Computed values

- InB3N3As (Pmm2, orthorhombic), at 1 GPa: PBE+D3(BJ) volume per atom 17.4 Å³ per atom
- Sc3AlN4 (I4/mmm, tetragonal), +1% biaxial strain in the (001) plane, other dimensions held: r2SCAN frequency of the lowest Γ-point optical mode (negative values denote imaginary frequencies) -148.2 cm^-1